First-principles data

HSE06 gives migration of the N_O–Vac_O pair in hafnon (HfSiO4) (path: the lowest for long-range travel along one line, charge -1) (remark: not checked against measurements) a migration energy barrier of 4.22 eV.
PBEsol on rescaled r2SCAN geometries gives a freestanding 1.24 nm (010) film of TiSi2 (Fddd) (with a the shortest axis and c the longest, 18 atomic layers, both faces Si-terminated and cut 0.72 Å above the next Ti layer, with 4.9 F atoms/nm² adsorbed in an ordered layer on the top face, 300 K, current along [10-1]) (remark: not checked against measurements) a ballistic conductance per unit width G/W of 5.72 G₀/nm, an area-normalized ballistic conductance of 0.360 ×10¹⁵ S/m², a bulk-normalized ballistic conductance per area of 0.615, a conductivity relative to bulk at the same constant relaxation time of 0.368 and a fraction of the adsorbate-free film's ballistic conductance along the same lattice direction of 0.781.
PBEsol on HSE06 geometries gives a complex of Be substituting for Ga and As on the Ga site (Be_Ga–As_Ga) in zincblende GaAs (F-43m) (charge 0, spin 1/2, about Cs symmetry, nucleus: Ga with 4 As at 2.45 to 2.46 Å, 14.16 Å from the atom with the most spin) an atomic spin population (Voronoi partitioning) of 0.006 electrons.
HSE06 on r2SCAN+rVV10 geometries predicts that anatase TiO2 with 2 Zn for Ti and 4 Sb for Ti in 12 formula units (lowest arrangement found, stress-free, space group Cc) (remark: not checked against measurements) has a calculated band gap of 4.56 eV.
ωB97M-V/C-PCM//B3LYP-D4 predicts that the aqueous reaction Sc(OH)2(H2O)-OSi(OH)3 + H3PO4 (Sc–O cleavage, Sc silicate cluster model) (3 further explicit waters, etchant at 1 mol/L, a path on which the metal first binds the new group) (remark: this method missed its lab check; the change with temperature is unreliable; the metal has fewer neighbors than in many solids, so may react far more easily than its film; the metal may hold too few waters; ωB97M-V's barriers on metals are below measured ones; forms with a further bridge, which can be much lower, were left out) has a log10 of the per-bond transition state theory rate in s⁻¹ at 80 °C in 1 M etchant of 4.8 and a log10 of the per-bond transition state theory rate in s⁻¹ at 160 °C in 1 M etchant of 6.2.
rev-vdW-DF2 predicts that subsurface B interstitial in Rh(110) (1.6 B atoms/nm², most stable site up to 2.15 Å deep) (remark: a host atom moved far off its site) has a height of the boron atom over the uppermost atoms of the pristine surface of -0.50 Å, a shortest B–Rh distance of 1.96 Å and a Bader charge on B of 0.36 e.
HSE06 predicts that Na substituting for Ta (Na_Ta) in ferroelectric LiTaO3 (remark: the host's gap is unsure) has a (0/−4) CTL above the VBM of 1.94 eV and a (0/−4) CTL below the CBM of 3.49 eV.
r2SCAN ΔSCF on r2SCAN+rVV10 geometries predicts that a Mo atom (in ClMoO2; bonded to 2 O and Cl, and to Si of the surface) of reacted MoO2Cl2 (split into ClMoO2 (on Si) and Cl (on Si)) on Si(111)-2×2 with adatoms plus rest atoms, clean (coverage 0.65 per nm²) (remark: not checked against measurements; the real surface's full reconstruction is left out; other products may be lower; about the mean of a spin-split line; less sure for a transition metal in a compound) has an initial-state effect on the Mo 3d5/2 XPS shift from Mo bound to 2 O and 2 Cl in the free MoO2Cl2 molecule of -2.34 eV.
HSE06-D3(BJ)//r2SCAN+rVV10 predicts that the ligand transfer O* + SOF2 → O-SOF* + F*, which hands F to a top Zn atom (originally bonded to 3 O) on wurtzite-type ZnO(10-10), clean surface (1.34 nm² cell) (remark: not checked against measurements) has a binding energy of the reactant on the surface before reaction (negative if bound) of -0.91 eV and an energy of reaction, separated reactants to product of -2.18 eV.
r2SCAN predicts that an O atom (of a hydroxyl; neighbours Ga at 1.85 Å (which has 4 O), Ga at 1.93 Å (5 O); H at 1.021 Å; 1.02 Å from the defect) at interstitial H (charge +1; as a hydroxyl; nearest metals Ga at 2.3 Å, Ga at 2.3 Å, Ga at 2.5 Å, Ga at 2.5 Å and Ga at 3.1 Å) in amorphous-phase Ga2O3 (remark: not checked against measurements; a learned potential made the glass; without the cell's charged background, about 0.2 eV higher per unit of positive charge; with the core hole its sign may differ) has an O 1s binding energy shift without final-state effects, relative to the O average in the defect-free film of 0.31 eV and a change in the atom's initial-state O 1s binding energy on introducing the defect of 0.83 eV.
HSE06 gives Cu substituting for Mg (Cu_Mg) in MgO (Fm-3m) (charge +1, spin 1, about Oh symmetry) a sum of Cu atomic spin populations of 1.02 electrons, a sum of Mg atomic spin populations of 0.01 electrons and a sum of O atomic spin populations of 0.97 electrons.
r2SCAN ΔSCF on HSE06 geometries predicts that an Al atom (bonded to 3 N at 1.76 to 1.89 Å; 2.2 Å from the defect's centre; 1.0 Å into the Al0.25Ga0.75N from the interface at the N face (000-1) of Al0.25Ga0.75N) at an N vacancy (charge +3; 3.3 Å into the Al0.25Ga0.75N from the interface at the N face (000-1) of Al0.25Ga0.75N) in a stack of Si3N4 on polar-face Al0.25Ga0.75N (remark: atoms' shifts narrowly missed their lab check; one small model of the interface; the frozen core made Al's shifts 12% off in test molecules; not converged with the cell's size) has an Al 2p chemical shift relative to the same atom in the absence of the defect of 1.08 eV.
PBEsol on r2SCAN geometries gives Rh substituting for O (Rh_O) in IrO2 (P42/mnm) (remark: not checked against measurements) a dissolution energy of Rh with bulk Rh and O2 as reference states of 6.52 eV.
DD-r2SCAN gives Al substituting for Si (Al_Si) in 3C-SiC (net spin 1 μB at charge 0 and 0 μB at charge -1) a (0/−1) CTL above the VBM of 0.32 eV and a (0/−1) CTL below the CBM of 2.28 eV. Measurements on SiC (3C, F-43m) find a defect level above the valence band of 200 meV (for Al, acceptor, approximate value, Hall effect). Measurements on SiC (β, F-43m) find a defect level above the valence band of 200 meV (for Al, acceptor).
r2SCAN+rVV10 gives Os_1 on Ni(111) (remark: this method missed its lab check on metal adatoms) an adsorption energy relative to the free atom (negative = bound) of -5.341 eV.
r2SCAN on r2SCAN+rVV10 geometries gives a Si atom (in ClH2Si; bonded to 2 H and Cl, and to 5 Cu of the surface) of the adsorbed product of the step SiH2Cl2 → SiH2Cl* + Cl* on adsorbate-free Cu(110) (coverage 0.93 per nm²) (remark: the product may have lower forms) a ground-state q_Bader(Si) of 1.64 e, a final-state Bader charge of Si, including the core-hole charge of 0.68 e and an extra electrons in the adsorbate's Bader volumes with the core hole relative to the ground state (overestimate of charge transfer) of 1.11.